| compound | symmetry | functional | result |
|---|---|---|---|
| Ti₃Pt₂Si₃ | Cmcm, #63 | r2SCAN meta-GGA | (ρλ)_max (worst transport axis) 22.5 ×10⁻¹⁶ Ω m² |
| LiBC₂O₄F₂ | Cmcm, #63 | r2SCAN meta-GGA | main component Vzz of the EFG tensor at Li -0.036 ×10²¹ V/m²; Li-site field-gradient asymmetry parameter 0.41; absolute value of the nuclear quadrupole coupling constant of lithium 0.035 MHz; highest Li NQR frequency 0.018 MHz; main component Vzz of the EFG tensor at B 0.48 ×10²¹ V/m²; B-site field-gradient asymmetry parameter 0.06 |
| Li₄CrSnO₆ | C2, #5 | r2SCAN+U | hull distance 36 meV atom⁻¹; density ρ 4.41 g/cm³; heat of formation with spin-orbit effects included -2.156 eV atom⁻¹ |
| Pd2PtAg6 | C2/m | r2SCAN meta-GGA | ε2 at 3 eV excluding the intraband (Drude) term 9.2; ε2 at 5 eV excluding the intraband (Drude) term 4.2 |
| Lu₃Ru | Pnma, #62 | r2SCAN meta-GGA | 11 component of the elastic stiffness tensor in Voigt notation 111 GPa; 12 component of the elastic stiffness tensor in Voigt notation 55.1 GPa; 13 component of the elastic stiffness tensor in Voigt notation 60.4 GPa; 22 component of the elastic stiffness tensor in Voigt notation 119 GPa; 23 component of the elastic stiffness tensor in Voigt notation 42.9 GPa; 33 component of the elastic stiffness tensor in Voigt notation 114 GPa |
| Ti₄Ta₂Al₃C₃ | C2/c, #15 | r2SCAN meta-GGA | (ρλ)_max (worst transport axis) 21.5 ×10⁻¹⁶ Ω m² |
| C₉H₁₄Br₂O₂ | P1̄, #2 | HSE06 hybrid DFT | calculated band gap Eg 6.02 eV |
| Sc3Ti2TaN6 | C2/m | r2SCAN meta-GGA | 44 component of the elastic stiffness tensor in Voigt notation 197 GPa; 55 component of the elastic stiffness tensor in Voigt notation 196 GPa; 66 component of the elastic stiffness tensor in Voigt notation 186 GPa; 15 component of the elastic stiffness tensor in Voigt notation -20.3 GPa; 25 component of the elastic stiffness tensor in Voigt notation 20.1 GPa; 35 component of the elastic stiffness tensor in Voigt notation 0.0 GPa |